| compound | case | method | remark | ΔE of the passivation reaction with H2 molecules as reference, EF = midgap of a-InGaZnO4 (ΔE < 0 exothermic) [eV] |
|---|---|---|---|---|
| O vacancy with added H near the amorphous SiO2/amorphous InGaZnO4 interface | depth in a-InGaZnO4 = 0.8 Å, relative to interface 1 | HISS | one site in one model; a lower structure may be missing; the passivant doesn't stay bonded at the defect; includes a wider rearrangement of the stack; not checked against measurements | -2.29 |